formula; symmetry; functional; V/N [Å³ per atom]
Ga3 K3 S2 Se1 Te3; #1; r²SCAN+D3(BJ); 27.8